We ran PBEsol on Pb$_2$CaP$_2$ [No. 164] and found that its elastic constant C$_{44}$ is 13.62 GPa, its ν$_{VRH}$ is 0.262, its polycrystalline P-wave velocity is 3.064 km/s, its S-wave velocity of the polycrystalline material is 1.740 km/s and its elastic Debye temperature θ$_D$ is 192.7 K.